First-principles data

DFT-LDA gives Ge4SiC (I-4m2) an average DOS within approximately ±0.4 eV of the Fermi level of 0.074 states/eV per atom.